Bi4Mn2MgCa [Pmm2, no. 25]; DFT-PBEsol; longest Mg–neighbour distance in the first coordination sphere 3.406 Å
Zn2Mg2CaBa [Amm2, no. 38], +2% isotropic strain within the (100) plane; DFT-PBE; longest Mg–neighbour distance in the first coordination sphere 3.675 Å; strain perpendicular to the (100) plane -1.621 %
CuMg2 [Fddd, no. 70]; DFT (r2SCAN); longest Mg–neighbour distance in the first coordination sphere 3.385 Å
alpha-PbO2-type magnesium hydride, +2% isotropic strain within the (001) plane; DFT-PBE; longest Mg–neighbour distance in the first coordination sphere 2.034 Å; strain perpendicular to the (001) plane -1.066 %
Zn4Mg3S3Se4 [Imm2, no. 44]; DFT-PBEsol; longest Mg–neighbour distance in the first coordination sphere 2.542 Å
Ru6MgAs2P2 [Amm2, no. 38], -1% isotropic strain within the (001) plane; DFT-PBE; longest Mg–neighbour distance in the first coordination sphere 2.965 Å; strain perpendicular to the (001) plane 0.989 %
ZnCuMg [Imma, no. 74]; DFT-PBEsol; longest Mg–neighbour distance in the first coordination sphere 3.095 Å
Zn3Mg2O5 [Cm, no. 8], -0.5% isotropic strain within the (001) plane; DFT (r2SCAN); longest Mg–neighbour distance in the first coordination sphere 1.965 Å; strain perpendicular to the (001) plane 0.646 %